Task: estimate the optB88-vdW//rev-vdW-DF2 result for CO adsorbed on Ru(0001) already carrying 4.9 I adatoms per square nanometre (simulation cell of 1.02 nm² in the surface plane) (remark: the same calculation in rev-vdW-DF2 missed its lab check on clean surfaces).
Answer: energy of adsorption (negative = exothermic) -1.99 eV and change in adsorption energy relative to the clean surface (positive = weaker binding) 0.00 eV

Q: What does rev-vdW-DF2//r2SCAN+rVV10 give for Hf(MeCp)2Me(OMe) adsorbed on β-Si3N4(0001) with 6.0 NH2 and 6.0 NH per nm² (coverage 0.67 per nm², intact) (remark: not checked against measurements)?
A: The adsorption energy, defined as E(adsorbate/surface) − E(surface) − E(free adsorbate) is -0.67 eV.

Task: estimate the r2SCAN+rVV10 result for EtNH2 adsorbed on fluorinated α-Al2O3(0001), with 15.3 bridging F per nm² (molecular adsorption, coverage 0.73 nm⁻²) (remark: not checked against measurements).
Answer: adsorption energy, defined as E(adsorbate/surface) − E(surface) − E(free adsorbate) -0.32 eV

Task: estimate the HSE06-D3//r2SCAN+rVV10 result for MeOH adsorbed on bare monoclinic HfO2(-111) (molecular adsorption, coverage 0.76 nm⁻²).
Answer: adsorption energy, defined as E(adsorbate/surface) − E(surface) − E(free adsorbate) -1.47 eV

Q: What does rev-vdW-DF2 give for I/MoSi<sub>2</sub>(112) (tetragonal, Si termination, Mo precoverage 19.4 nm⁻²) (simulation cell of 1.24 nm² in the surface plane) (remark: this method missed its lab check on clean surfaces; the surface itself rearranges; the layer rearranges into a lower form than its reference)?
A: The energy of adsorption (negative = exothermic) is -4.32 eV and the change in adsorption energy relative to the clean surface (positive = weaker binding) is -1.61 eV.

Q: What does HSE06-D3//r2SCAN+rVV10 give for HfCp2Cl2 adsorbed on amorphous SiO2 with 2.1 OSiMe3 and 2.1 OH per nm² (molecular adsorption, coverage 0.69 nm⁻²) (remark: not checked against measurements; one small patch, and a learned potential made the glass; the surface is metastable, as it has a lower form)?
A: The adsorption energy, defined as E(adsorbate/surface) − E(surface) − E(free adsorbate) is -1.09 eV.

Task: estimate the HSE06-D3//r2SCAN+rVV10 result for WF<sub>6</sub>* on bixbyite In<sub>2</sub>O<sub>3</sub>(111) fluorinated with 3.4 bridging F per nm² (molecular adsorption, coverage 0.56 nm⁻²) (remark: not checked against measurements; at best metastable, as a reacted form is lower in r2SCAN+rVV10; a bond of the surface opens).
Answer: adsorption energy, defined as E(adsorbate/surface) − E(surface) − E(free adsorbate) -1.50 eV

Task: estimate the rev-vdW-DF2 result for SiI3OCH3 adsorbed on Si-terminated TaSi2(10-12) (remark: this method missed its lab check).
Answer: energy of adsorption (negative = exothermic) -0.70 eV and formation energy referenced to gas-phase CH<sub>4</sub>, H<sub>2</sub>O, SiH<sub>4</sub>, HI and H<sub>2</sub> -2.47 eV